Simulation summary

a-InGaZnO (In:Ga:Zn = 2:1:3), O atom (neighbours Zn at 1.94 Å (which has 4 O), In at 2.14 Å (5 O), In at 2.18 Å (6 O), In at 2.32 Å (4 O); 3.45 Å from the defect) at an O vacancy holding one H (charge -1; as H on metal; the missing O was bonded to 2 In and 2 Zn; nearest metals Zn at 1.5 Å, In at 1.7 Å, Zn at 2.1 Å, In at 2.5 Å and In at 3.5 Å)
functional: r²SCAN ΔSCF
remark: not checked against measurements; a learned potential made the glass; it may ionize in a larger cell; metals trap two of the electrons, and in HSE06 such forms are almost never as stable as charge +1; without the cell's charged background, about 0.2 eV higher per unit of positive charge
core-electron binding energy shift ΔCEBE of O 1s from the O mean in the defect-free film: 0.00 eV

amorphous ternary oxide containing indium and zinc in a mole ratio of 2 to 1, O atom (neighbours Zn at 1.88 Å (which has 4 O), Zn at 2.01 Å (5 O), In at 2.12 Å (6 O); 2.95 Å from the defect) at an O vacancy (charge +2; the missing O was bonded to 2 In and 1 Zn; nearest metals In at 2.1 Å, Zn at 2.4 Å, In at 3.0 Å, Zn at 3.0 Å and In at 3.2 Å)
functional: HSE06 ΔSCF on r²SCAN geometries
remark: not checked against measurements; a learned potential made the glass; includes a lasting rearrangement of the glass; without the cell's charged background, about 0.2 eV higher per unit of positive charge
core-electron binding energy shift ΔCEBE of O 1s from the O mean in the defect-free film: -1.02 eV

bare Cu(111) surface, O atom (in CO; bonded to C) of the adsorbed product of the step CoCp(CO)2 → Co(C5H5)(CO)* + CO*, coverage 1.14 per nm²
functional: RPBE ΔSCF on r²SCAN+rVV10 geometries
remark: not checked against measurements; not fully relaxed in its magnetic state; the product may have lower forms
ΔEB(O 1s) + Φ(adsorbate-free surface), relative to gaseous (C5H5)Co(CO)2, O bonded to C: -2.87 eV

SiO₂ film on the GaN(11̄00) substrate, O atom (bonded to 1 Si at 1.60 Å and 1 Ga at 1.83 Å with an angle of 124°; 3.6 Å from the defect's centre; 0.7 Å into the amorphous SiO2 from the interface) at an N vacancy with added 2 H (charge +1; 0.3 Å into the amorphous SiO2 from the interface) in a stack
functional: HSE06 ΔSCF
remark: atoms' shifts narrowly missed their lab check; one small model of the interface; atoms move off their sites; a lower structure may be missing
O 1s BE shift (reference: mean peak position inside the amorphous SiO₂, defect absent): -0.81 eV

β-Ga₂O₃, Hf–Li complex (HfGa–LiGa), charge -1, on the Ga site with 6 O at 1.94 to 2.07 Å, atom: O with 1 Ga at 1.81 Å, 1 Hf at 1.94 Å and 1 Li at 2.13 Å, 1.9 Å from the defect
functional: r²SCAN ΔSCF
remark: such values missed their lab check
O 1s core-level shift relative to the same site in the perfect crystal: -0.73 eV
O 1s core-level binding energy shift relative to the average over O sites in the perfect crystal: -0.95 eV
initial-state O 1s binding-energy shift with respect to the corresponding site in the pristine crystal: -0.74 eV
core-hole screening component of the oxygen 1s XPS chemical shift vs. the same crystallographic site in the defect-free crystal: 0.01 eV

amorphous ternary oxide containing gallium and zinc in a mole ratio of 1 to 1, O atom (of a hydroxyl; neighbours Zn at 1.88 Å (which has 4 O), Zn at 1.98 Å (4 O); H at 0.986 Å; 0.99 Å from the defect) at interstitial H (charge -1; as a hydroxyl; nearest metals Zn at 2.2 Å, Zn at 2.4 Å, Ga at 2.5 Å, Ga at 3.0 Å and Ga at 3.0 Å)
functional: LAK ΔSCF on r²SCAN geometries
remark: a learned potential made the glass; metals trap two of the electrons; includes a lasting rearrangement of the glass; without the cell's charged background, about 0.2 eV higher per unit of positive charge
core-electron binding energy shift ΔCEBE of O 1s from the O mean in the defect-free film: 0.47 eV

HfO2/SiO2 on Si0.75Ge0.25(001) strained to Si, O atom (bonded to 2 Si at 1.61 to 1.63 Å with an angle of 148°; 2.1 Å from the defect's centre; at the Si0.75Ge0.25/SiO2 interface at the channel's lower face) at a Si dangling bond (backed by two Ge and one O) with added Cl (charge 0; 0.5 Å into the amorphous SiO2 from the Si0.75Ge0.25/SiO2 interface at the channel's lower face) in a stack
functional: HSE06 ΔSCF
remark: atoms' shifts narrowly missed their lab check; one small model of the interface; the alloy is an ordered stand-in
ΔEB(O 1s) relative to the average inside the defect-free amorphous SiO₂ on the upper channel surface: -1.11 eV

α-cristobalite SiO₂(101) with 4.9 Si-H groups per nm², O atom (in HO2; bonded to H and O) of reacted O2 (turned into HO2 (with H from the slab, on Si)), coverage 0.61 per nm²
functional: HSE06 ΔSCF on r²SCAN+rVV10 geometries
remark: not checked against measurements; other products may be lower; less sure, as electrons probably drifted into a level that the hole pulls down
XPS chemical shift of O 1s vs. O bonded to 2 H in H₂O(g): -0.09 eV

beta-Si3N4 [P63/m], Hf on Si's site next to interstitial O, charge -2, atom: O with 1 Si at 1.63 Å and 1 Hf at 2.05 Å, part of the defect
functional: r²SCAN ΔSCF
remark: such values missed their lab check
O 1s XPS chemical shift vs. O on the N site (q = +1): -5.38 eV
initial-state contribution to the O 1s core-level shift relative to substitutional O on the N site in charge state +1: -5.20 eV
O 1s XPS shift due to final-state effects (referenced to oxygen substituting for nitrogen in the +1 charge state): -0.18 eV

a-InGaZnO (In:Ga:Zn = 1:4:1), O atom (neighbours In at 2.08 Å (which has 5 O), In at 2.12 Å (5 O), In at 2.12 Å (6 O); 2.32 Å from the defect) at an O vacancy (charge +2; the missing O was bonded to 3 In and 1 Ga; nearest metals In at 2.4 Å, In at 2.5 Å, In at 2.5 Å, Ga at 2.5 Å and Ga at 3.2 Å)
functional: LAK ΔSCF on r²SCAN geometries
remark: not checked against measurements; a learned potential made the glass; includes a lasting rearrangement of the glass; without the cell's charged background, about 0.2 eV higher per unit of positive charge
core-electron binding energy shift ΔCEBE of O 1s from the O mean in the defect-free film: -0.06 eV

zircon-type HfSiO₄, F–Si complex (FO–SiHf), charge -1, atom: O with 2 Si at 1.63 to 1.90 Å and 1 Hf at 2.23 Å, 1.9 Å from the defect
functional: r²SCAN ΔSCF
remark: such values missed their lab check
O 1s XPS chemical shift relative to the defect-free host: -0.33 eV
O 1s initial-state CLS vs. defect-free bulk: -0.22 eV
screening contribution to the O 1s binding-energy shift with respect to the pristine crystal: -0.11 eV

a-InGaZnO (In:Ga:Zn = 1:3:6), O atom (neighbours Zn at 2.04 Å (which has 4 O), Ga at 2.07 Å (5 O), In at 2.17 Å (5 O), In at 2.24 Å (6 O)), defect-free, quenched sample 6
functional: HSE06 ΔSCF on r²SCAN geometries
remark: not checked against measurements; a learned potential made the glass
core-electron binding energy shift ΔCEBE of O 1s from the O mean in the defect-free film: -0.28 eV

amorphous ternary oxide containing indium and zinc in a mole ratio of 1 to 5, O atom (neighbours Zn at 1.89 Å (which has 4 O), Zn at 1.95 Å (4 O), Zn at 1.97 Å (4 O), Zn at 2.07 Å (4 O); 3.86 Å from the defect) at an O vacancy (charge 0; the missing O was bonded to 2 In and 2 Zn; nearest metals In at 1.5 Å, Zn at 2.0 Å, In at 2.5 Å, Zn at 2.5 Å and Zn at 3.3 Å)
functional: LAK ΔSCF on r²SCAN geometries
remark: not checked against measurements; a learned potential made the glass; includes a lasting rearrangement of the glass
core-electron binding energy shift ΔCEBE of O 1s from the O mean in the defect-free film: -0.05 eV

amorphous ternary oxide containing indium and gallium in a mole ratio of 1 to 2, hydroxyl's O at interstitial H (charge -1; with two electrons trapped on metals)
functional: HSE06 ΔSCF on r²SCAN geometries
remark: a learned potential made the glass; without the cell's charged background, about 0.2 eV higher per unit of positive charge; some sites may ionize in a larger cell; some sites aren't minima in HSE06; most sites include a lasting rearrangement of the glass; most sites are probably less stable than at charge +1
O 1s XPS binding-energy shift from the element's mean in the defect-free film (33-site average): 0.87 eV
lowest O 1s core-level shift among 33 sites, relative to the mean O 1s binding energy of the defect-free film: 0.19 eV
O 1s chemical shift with respect to the average O 1s binding energy in the defect-free film, highest of 33 sites: 2.16 eV
mean O 1s core-level binding-energy shift over the 6 sites bonded to 2 Ga (relative to the O mean in the defect-free film): 1.00 eV
mean O 1s core-level binding-energy shift over the 4 sites bonded to 2 In (relative to the O mean in the defect-free film): 0.32 eV
O 1s core-level shift (CLS) from the mean O 1s binding energy of the defect-free film, averaged over the 4 sites with 2 In and 1 Ga nearest neighbours: 0.98 eV

hydroxylated (1̄11) surface of monoclinic HfO₂ with 2.3 terminal and 2.3 bridging OH groups per nm², O atom (bonded to C and Ti, and to Hf of the surface; one of 2 alike) of intact adsorbed Ti(OiPr)4, coverage 0.57 per nm²
functional: PBEsol ΔSCF on r²SCAN+rVV10 geometries
remark: not checked against measurements
O 1s core-level shift (CLS) vs. O bonded to C and Ti in gas-phase Ti(OiPr)4: -0.22 eV

InGaZnO₄ (amorphous, quench rate = 3 K/ps), O atom (neighbours Zn at 1.86 Å (which has 4 O), Ga at 1.88 Å (4 O), Ga at 2.00 Å (5 O); 3.58 Å from the defect) at an O vacancy with one H 2.3 Å away (charge -1; as H on metal; the missing O was bonded to 2 In and 1 Ga; the metals nearest to the vacant site are Ga at 1.4 Å, In at 1.8 Å, In at 2.2 Å, Ga at 3.3 Å and Zn at 3.5 Å)
functional: HSE06 ΔSCF on r²SCAN geometries
remark: not checked against measurements; a learned potential made the glass; metals trap two of the electrons, and in HSE06 such forms are almost never as stable as charge +1; without the cell's charged background, about 0.2 eV higher per unit of positive charge
core-electron binding energy shift ΔCEBE of O 1s from the O mean in the defect-free film: -0.50 eV

amorphous ternary oxide containing gallium and zinc in a mole ratio of 5 to 1, O atom (neighbours Ga at 1.80 Å (which has 3 O), Ga at 1.90 Å (4 O), Ga at 1.92 Å (5 O); 2.82 Å from the defect) at an O vacancy holding one H (charge +1; as H on metal; the missing O was bonded to 3 Ga; nearest metals Ga at 1.7 Å, Ga at 1.8 Å, Ga at 2.6 Å, Ga at 3.3 Å and Ga at 3.4 Å)
functional: r²SCAN ΔSCF
remark: not checked against measurements; a learned potential made the glass; includes a lasting rearrangement of the glass; without the cell's charged background, about 0.2 eV higher per unit of positive charge
core-electron binding energy shift ΔCEBE of O 1s from the O mean in the defect-free film: 0.59 eV

wurtzite AlN [P6₃mc], Hf–O complex (HfAl–ON), charge -2, atom: O with 3 Al at 1.78 to 1.99 Å, 1 Hf at 2.09 Å and 1 N at 2.31 Å, part of the defect
functional: HSE06 ΔSCF on r²SCAN geometries
remark: such values missed their lab check
O 1s XPS chemical shift vs. O on the N site (q = +1): -4.29 eV

ordered Hf₀.₅Zr₀.₅O₂ [Pc], La–H complex (La_Zr–Hᵢ), polar orthorhombic phase, Hf and Zr in alternate (001) planes, charge -2, atom: O with 2 Hf at 2.05 to 2.28 Å, 1 Zr at 2.17 Å, 1 La at 2.32 Å and 2 O at 2.37 to 2.38 Å, 2.3 Å from the defect
functional: r²SCAN ΔSCF
remark: such values missed their lab check
O 1s core-level shift relative to the same site in the perfect crystal: -0.38 eV
O 1s core-level binding energy shift relative to the average over O sites in the perfect crystal: -0.60 eV
initial-state O 1s binding-energy shift with respect to the corresponding site in the pristine crystal: -0.40 eV
core-hole screening component of the oxygen 1s XPS chemical shift vs. the same crystallographic site in the defect-free crystal: 0.02 eV

amorphous HfO2 on monolayer WS2, O atom (bonded to 1 H at 0.96 Å and 2 Hf at 2.09 to 2.26 Å; bonded to the added H; 1.3 Å into the amorphous HfO2 from the interface) at interstitial H (charge +1; 0.5 Å into the amorphous HfO2 from the interface) in a stack
functional: r²SCAN ΔSCF on HSE06+D3(BJ) geometries
remark: atoms' shifts narrowly missed their lab check; one small model of the interface
O 1s BE shift (reference: mean peak position inside the amorphous HfO₂, defect absent): 1.65 eV

bare C54-TiSi2(001), O atom (in CH3O; bonded to C, and to Ti of the surface) of reacted SiMe3(OMe) (split into C3H9Si (on Si and Ti) and CH3O (on Ti)), coverage 0.64 per nm²
functional: r²SCAN ΔSCF on r²SCAN+rVV10 geometries
remark: not checked against measurements; the thin slab distorts; the surface is metastable, as it has a lower form; other products may be lower
core-level O 1s binding-energy shift (relative to O bonded to C and Si in gaseous SiMe3(OMe), after adding the adsorbate-free surface's work function): -2.75 eV
initial-state part of the O 1s shift (relative to O bonded to C and Si in gaseous SiMe3(OMe), after adding the adsorbate-free surface's work function): 0.54 eV
final-state (screening) part of the O 1s shift (relative to O bonded to C and Si in gaseous SiMe3(OMe), after adding the adsorbate-free surface's work function): -3.29 eV

model 2 of the SiO₂/Si(111) interface, O atom (bonded to 2 Si at 1.62 to 1.65 Å with an angle of 139°; 4.0 Å from the defect's centre; at the interface) at a Si dangling bond (backed by three Si, a centre of the Pb family) (charge +1; 2.0 Å into the Si from the interface) in a stack
functional: HSE06 ΔSCF
remark: atoms' shifts narrowly missed their lab check; one small model of the interface
O 1s core-level shift relative to the same atom in the defect-free structure: 0.35 eV

HfO₂/Ge(001) stack, O atom (bonded to 1 Ge at 1.77 Å and 2 Hf at 2.24 to 2.40 Å; 3.7 Å from the defect's centre; 0.8 Å into the amorphous HfO2 from the interface) at a Ge dangling bond (backed by three Ge) with added F (charge 0; at the interface) in a stack
functional: PBEsol ΔSCF on HSE06 geometries
remark: atoms' shifts narrowly missed their lab check; one small model of the interface
O 1s BE shift (reference: mean peak position inside the amorphous HfO₂, defect absent): 0.59 eV
O 1s core-level shift in the initial-state approximation, relative to the average for atoms inside the amorphous HfO₂ in the absence of the defect: 1.03 eV
final-state relaxation component of the oxygen 1s photoemission shift from the average line inside the amorphous HfO₂ before the defect is introduced: -0.44 eV

amorphous Al2O3 on amorphous InGaZnO4, O atom (bonded to 2 Al at 1.77 to 1.79 Å and 1 In at 2.01 Å; bonded to the added In; 0.7 Å into the amorphous Al2O3 from the interface) at In on Al's site (charge 0; 1.4 Å into the amorphous Al2O3 from the interface) in a stack
functional: HSE06 ΔSCF
remark: atoms' shifts narrowly missed their lab check; one small model of the interface; includes a wider rearrangement of the stack; atoms move off their sites
O 1s core-level shift relative to the same atom in the defect-free structure: -0.16 eV

amorphous ternary oxide containing gallium and zinc in a mole ratio of 1 to 2, O atom (neighbours Ga at 1.83 Å (which has 4 O), Ga at 1.95 Å (5 O), Zn at 2.14 Å (4 O), Zn at 2.37 Å (5 O); 2.97 Å from the defect) at an O vacancy (charge +2; the missing O was bonded to 2 Ga and 1 Zn; nearest metals Zn at 2.8 Å, Ga at 2.9 Å, Ga at 3.0 Å, Zn at 3.0 Å and Ga at 3.3 Å)
functional: r²SCAN ΔSCF
remark: not checked against measurements; a learned potential made the glass; includes a lasting rearrangement of the glass; without the cell's charged background, about 0.2 eV higher per unit of positive charge
core-electron binding energy shift ΔCEBE of O 1s from the O mean in the defect-free film: 0.33 eV

amorphous In-Ga oxide (In:Ga = 1:5), O atom (of a hydroxyl; neighbours Ga at 1.89 Å (which has 4 O), Ga at 2.03 Å (6 O); H at 0.974 Å; 0.97 Å from the defect) at interstitial H (charge +1; as a hydroxyl; nearest metals Ga at 2.3 Å, Ga at 2.5 Å, Ga at 2.5 Å, Ga at 2.7 Å and Ga at 3.2 Å)
functional: r²SCAN ΔSCF
remark: a learned potential made the glass; without the cell's charged background, about 0.2 eV higher per unit of positive charge
core-electron binding energy shift ΔCEBE of O 1s from the O mean in the defect-free film: 1.52 eV

bare α-Al2O3(0001), O atom (in Cl2OW; bonded to W) of reacted WOCl4 (split into Cl2OW (on Al and O) and 2 × Cl (on Al)), coverage 0.73 per nm²
functional: HSE06 ΔSCF on r²SCAN+rVV10 geometries
remark: not checked against measurements; other products may be lower; less sure, as electrons probably drifted into a level that the hole pulls down
O 1s core-electron binding energy shift (ΔCEBE) relative to O bound to W in an isolated WOCl₄ molecule: -2.14 eV

zinc-blende SiGe [F-43m], Sb on Si's site next to interstitial O, an ordered alloy, charge -1, atom: O with 2 Si at 1.75 to 1.76 Å, part of the defect
functional: r²SCAN ΔSCF
remark: such values missed their lab check; one k-point can split like atoms by about 0.3 eV
ΔEB(O 1s) relative to O_i (q = 0): -1.00 eV
O 1s initial-state CLS vs. O_i (q = 0): -0.63 eV
core-hole screening contribution to the O 1s binding-energy shift with respect to the oxygen interstitial with charge 0: -0.37 eV

amorphous ternary oxide containing gallium and zinc in a mole ratio of 2 to 1, O atom (neighbours Ga at 1.86 Å (which has 4 O), Ga at 1.88 Å (4 O), Zn at 1.95 Å (4 O); 2.94 Å from the defect) at an O vacancy (charge +2; the missing O was bonded to 2 Ga and 1 Zn; nearest metals Ga at 2.3 Å, Ga at 2.5 Å, Ga at 2.6 Å, Zn at 3.1 Å and Ga at 3.4 Å)
functional: LAK ΔSCF on r²SCAN geometries
remark: not checked against measurements; a learned potential made the glass; without the cell's charged background, about 0.2 eV higher per unit of positive charge
core-electron binding energy shift ΔCEBE of O 1s from the O mean in the defect-free film: -0.48 eV

MgO [Fm-3m], Li on Mg's site next to Sc on Mg's site, charge 0, atom: O with 1 Sc at 2.06 Å, 4 Mg at 2.07 to 2.12 Å and 1 Li at 2.24 Å, 2.1 Å from the defect
functional: HSE06 ΔSCF on r²SCAN geometries
remark: such values missed their lab check
O 1s XPS chemical shift relative to the defect-free host: 0.01 eV

amorphous Al2O3 on amorphous InGa3Zn2O8, O atom (bonded to 3 Al at 1.77 to 1.87 Å; 2.4 Å from the defect's centre; 5.3 Å into the amorphous Al2O3 from the other interface) at an O vacancy (charge 0; 5.2 Å into the amorphous Al2O3 from the interface) in a stack
functional: r²SCAN ΔSCF on HSE06 geometries
remark: atoms' shifts narrowly missed their lab check; one small model of the interface
O 1s core-level shift relative to the same atom in the defect-free structure: -0.04 eV

amorphous ternary oxide containing indium and zinc in a mole ratio of 5 to 1, O atom (neighbours Zn at 2.12 Å (which has 5 O), In at 2.13 Å (5 O), In at 2.14 Å (5 O), In at 2.21 Å (5 O); 2.67 Å from the defect) at interstitial H (charge -1; as H on metal; nearest metals In at 1.9 Å, In at 1.9 Å, In at 3.2 Å, In at 3.2 Å and In at 3.5 Å)
functional: LAK ΔSCF on r²SCAN geometries
remark: not checked against measurements; a learned potential made the glass; usually not the lowest form at this charge; includes a lasting rearrangement of the glass; without the cell's charged background, about 0.2 eV higher per unit of positive charge
core-electron binding energy shift ΔCEBE of O 1s from the O mean in the defect-free film: -0.05 eV